DFT results

- CsZnSb (P63/mmc): HSE06 calculated band gap 1.1 eV